Calculated properties

According to r2SCAN meta-GGA, NiGaCr4Se8 in F-43m (remark: may be too low, without LO-TO splitting) has a phonon cutoff frequency of 298 cm-1.

According to r2SCAN+rVV10, hexagonal tin(II) bromide in P63/m, no. 176 has a phonon cutoff frequency of 182 cm-1, a mean phonon frequency of 88 cm-1, an equivalent Debye temperature for the first phonon frequency moment of 169 K, a maximum phonon gap width Δω_max of 0 cm-1, a zero-point energy of 16.4 meV/atom and a gravimetric heat capacity at constant volume (298 K) of 0.264 kJ/(kg K).

At the r2SCAN meta-GGA level, monoclinic copper selenate in P21/m, no. 11 shows a phonon cutoff frequency of 942 cm-1, a frequency of the highest longitudinal optical (LO) mode at the Γ point of 942 cm-1, a mean phonon frequency of 387 cm-1, an equivalent Debye temperature for the first phonon frequency moment of 743 K, a maximum phonon gap width Δω_max of 140 cm-1 and a zero-point energy of 72.1 meV/atom.

At the r2SCAN meta-GGA level, orthorhombic Sr2SnSe3F2 in Pnma, no. 62 shows a phonon cutoff frequency of 341 cm-1, a mean phonon frequency of 152 cm-1, an equivalent Debye temperature for the first phonon frequency moment of 292 K, a maximum phonon gap width Δω_max of 10 cm-1, a zero-point energy of 28.3 meV/atom and a gravimetric heat capacity at constant volume (298 K) of 0.332 kJ/(kg K).

At the r2SCAN+rVV10 level, tetragonal cesium hydrosulfide in I4/m, no. 87 shows a phonon cutoff frequency of 2511 cm-1, a mean phonon frequency of 449 cm-1, an equivalent Debye temperature for the first phonon frequency moment of 862 K, a maximum phonon gap width Δω_max of 1912 cm-1, a zero-point energy of 83.5 meV/atom and a gravimetric heat capacity at constant volume (298 K) of 0.357 kJ/(kg K).

At the r2SCAN meta-GGA level, triclinic bismuth niobate shows a phonon cutoff frequency of 888 cm-1, a mean phonon frequency of 325 cm-1, an equivalent Debye temperature for the first phonon frequency moment of 624 K, a maximum phonon gap width Δω_max of 0 cm-1, a zero-point energy of 60.5 meV/atom and a gravimetric heat capacity at constant volume (298 K) of 0.324 kJ/(kg K).

At the r2SCAN meta-GGA level, monoclinic Ag2SiSe3 in P21/c, no. 14 shows a phonon cutoff frequency of 461 cm-1, a mean phonon frequency of 153 cm-1, an equivalent Debye temperature for the first phonon frequency moment of 293 K, a maximum phonon gap width Δω_max of 90 cm-1, a zero-point energy of 28.4 meV/atom and a gravimetric heat capacity at constant volume (298 K) of 0.291 kJ/(kg K).

At the r2SCAN+rVV10 level, AgIrCl6 in C2 (remark: may be too low, without LO-TO splitting) shows a phonon cutoff frequency of 342 cm-1.

At the r2SCAN meta-GGA level, cubic Si7C in P-43m, no. 215 (remark: may be too low, without LO-TO splitting) shows a phonon cutoff frequency of 619 cm-1.

At the r2SCAN meta-GGA level, hexagonal Hf3Nb2Ga3 in P63/mcm, no. 193 shows a phonon cutoff frequency of 290 cm-1, a mean phonon frequency of 159 cm-1, an equivalent Debye temperature for the first phonon frequency moment of 304 K, a maximum phonon gap width Δω_max of 0 cm-1, a zero-point energy of 29.5 meV/atom and a gravimetric heat capacity at constant volume (298 K) of 0.203 kJ/(kg K).

According to r2SCAN+U, triclinic MgMnB2O5 in P-1, no. 2 has a phonon cutoff frequency of 1559 cm-1, a frequency of the highest longitudinal optical (LO) mode at the Γ point of 1534 cm-1, a mean phonon frequency of 542 cm-1, an equivalent Debye temperature for the first phonon frequency moment of 1040 K, a maximum phonon gap width Δω_max of 178 cm-1 and a zero-point energy of 100.8 meV/atom.

According to r2SCAN+rVV10, Ca4As2Te in Fd-3m has a phonon cutoff frequency of 262 cm-1, a mean phonon frequency of 148 cm-1, an equivalent Debye temperature for the first phonon frequency moment of 285 K, a maximum phonon gap width Δω_max of 0 cm-1, a zero-point energy of 27.6 meV/atom and a gravimetric heat capacity at constant volume (298 K) of 0.380 kJ/(kg K).

At the r2SCAN meta-GGA level, orthorhombic Zn2GeAs4 in Pnma, no. 62 shows a phonon cutoff frequency of 287 cm-1, a mean phonon frequency of 163 cm-1, an equivalent Debye temperature for the first phonon frequency moment of 313 K, a maximum phonon gap width Δω_max of 10 cm-1, a zero-point energy of 30.4 meV/atom and a gravimetric heat capacity at constant volume (298 K) of 0.327 kJ/(kg K).

According to r2SCAN meta-GGA, rhombohedral cesium hexafluoroantimonate in R-3, no. 148 has a phonon cutoff frequency of 674 cm-1, a frequency of the highest longitudinal optical (LO) mode at the Γ point of 674 cm-1, a mean phonon frequency of 266 cm-1, an equivalent Debye temperature for the first phonon frequency moment of 511 K, a maximum phonon gap width Δω_max of 245 cm-1 and a zero-point energy of 49.5 meV/atom.

At the r2SCAN meta-GGA level, monoclinic neodymium aluminum borate in C2/c, no. 15 shows a phonon cutoff frequency of 1487 cm-1, a frequency of the highest longitudinal optical (LO) mode at the Γ point of 1487 cm-1, a mean phonon frequency of 580 cm-1, an equivalent Debye temperature for the first phonon frequency moment of 1114 K, a maximum phonon gap width Δω_max of 171 cm-1 and a zero-point energy of 108.0 meV/atom.

According to r2SCAN meta-GGA, orthorhombic ErAsSe in Pnma, no. 62 (remark: may be too low, without LO-TO splitting) has a phonon cutoff frequency of 230 cm-1.

At the r2SCAN+rVV10 level, CaSnS2F in P4/nmm shows a phonon cutoff frequency of 415 cm-1, a mean phonon frequency of 201 cm-1, an equivalent Debye temperature for the first phonon frequency moment of 386 K, a maximum phonon gap width Δω_max of 0 cm-1, a zero-point energy of 37.5 meV/atom and a gravimetric heat capacity at constant volume (298 K) of 0.471 kJ/(kg K).

At the r2SCAN meta-GGA level, tetragonal YFe4Ge2 in P42/mnm, no. 136 shows a phonon cutoff frequency of 303 cm-1, a mean phonon frequency of 179 cm-1, an equivalent Debye temperature for the first phonon frequency moment of 343 K, a maximum phonon gap width Δω_max of 0 cm-1, a zero-point energy of 33.2 meV/atom and a gravimetric heat capacity at constant volume (298 K) of 0.356 kJ/(kg K).

According to r2SCAN meta-GGA, triclinic Li2ZnW2O8 in P-1, no. 2 has a phonon cutoff frequency of 964 cm-1, a frequency of the highest longitudinal optical (LO) mode at the Γ point of 964 cm-1, a mean phonon frequency of 389 cm-1, an equivalent Debye temperature for the first phonon frequency moment of 746 K, a maximum phonon gap width Δω_max of 12 cm-1 and a zero-point energy of 72.3 meV/atom.

At the r2SCAN+rVV10 level, Au2SeS in Cm shows a phonon cutoff frequency of 340 cm-1, a frequency of the highest longitudinal optical (LO) mode at the Γ point of 338 cm-1, a mean phonon frequency of 163 cm-1, an equivalent Debye temperature for the first phonon frequency moment of 312 K, a maximum phonon gap width Δω_max of 53 cm-1 and a zero-point energy of 30.2 meV/atom.

At the r2SCAN meta-GGA level, Zr5Si4 in P41212 shows a phonon cutoff frequency of 402 cm-1, a mean phonon frequency of 232 cm-1, an equivalent Debye temperature for the first phonon frequency moment of 446 K, a maximum phonon gap width Δω_max of 29 cm-1, a zero-point energy of 43.2 meV/atom and a gravimetric heat capacity at constant volume (298 K) of 0.352 kJ/(kg K).

At the r2SCAN meta-GGA level, trigonal SNGS in P321, no. 150 shows a phonon cutoff frequency of 1037 cm-1, a frequency of the highest longitudinal optical (LO) mode at the Γ point of 1034 cm-1, a mean phonon frequency of 396 cm-1, an equivalent Debye temperature for the first phonon frequency moment of 759 K, a maximum phonon gap width Δω_max of 66 cm-1 and a zero-point energy of 73.6 meV/atom.

According to r2SCAN+U+rVV10, rhombohedral Rb3CrCl6 in R-3c, no. 167 has a phonon cutoff frequency of 332 cm-1, a frequency of the highest longitudinal optical (LO) mode at the Γ point of 332 cm-1, a mean phonon frequency of 145 cm-1, an equivalent Debye temperature for the first phonon frequency moment of 278 K, a maximum phonon gap width Δω_max of 48 cm-1 and a zero-point energy of 27.0 meV/atom.

At the r2SCAN+U+rVV10 level, V3As2O9 in P4bm shows a phonon cutoff frequency of 1038 cm-1, a frequency of the highest longitudinal optical (LO) mode at the Γ point of 1002 cm-1, a mean phonon frequency of 401 cm-1, an equivalent Debye temperature for the first phonon frequency moment of 770 K, a maximum phonon gap width Δω_max of 92 cm-1 and a zero-point energy of 74.6 meV/atom.